Task: estimate the transition-state theory on ωB97M-V//r2SCAN+rVV10 result for the reaction Mo(cht)(CO)3 → Mo(cht)(CO)2* + CO (Mo(cht)(CO)3 = tricarbonyl(cycloheptatriene)molybdenum) on OH-terminated amorphous SiO2 (4.1 OH nm⁻²) (at a gas pressure of 10 Pa, in a 1.45 nm² simulation cell) (remark: r2SCAN+rVV10 missed its lab check on sticking probabilities; one patch of a glass that a learned potential made; the slab has a lower form).
Answer: log10 of the net rate per site in s⁻¹, ignoring competing reactions (150 °C) -6.1, log10 of the net rate per site in s⁻¹, ignoring competing reactions (250 °C) -5.2, log10 of the net rate per site in s⁻¹, ignoring competing reactions (350 °C) -4.5 and log10 of the net rate per site in s⁻¹, ignoring competing reactions (450 °C) -4.0

Task: estimate the transition-state theory on rev-vdW-DF2//r2SCAN+rVV10 result for the reaction toluidine → C7H8N* + H* (by N-H scission, opening one of the surface's Si-N bonds; toluidine = p-toluidine) on amorphous Si3N4 with 4.3 NH2 and 4.3 NH per nm² (1.16 nm² cell, gas at 10 Pa) (remark: this method missed its lab check on sticking probabilities; its edge-sharing tetrahedra may be unusually reactive; one patch of a glass that a learned potential made; the slab has a lower form).
Answer: log10 of the net rate per site in s⁻¹, ignoring competing reactions (150 °C) -10.5, log10 of the net rate per site in s⁻¹, ignoring competing reactions (250 °C) -8.9, log10 of the net rate per site in s⁻¹, ignoring competing reactions (350 °C) -7.7 and log10 of the net rate per site in s⁻¹, ignoring competing reactions (450 °C) -7.2